First-principles data

When a neutral S vacancy in a sheet of Al2SeS (36-atom cell, from the pure elements) is calculated with revPBE+D3(BJ) (remark: doubtful: it includes the strain energy of another functional's geometry), the defect formation energy is 4.1 eV.